Simulation summary

Within VASP (PBE), 4H-C with a thickness of 10 µm and a doping concentration of 5 × 10^16 cm^-3 is found to have a breakdown voltage (BV) of 653 V, a peak field E_pk at the breakdown voltage of 4.50 MV/cm and an ionization threshold energy of holes of 6.53 eV.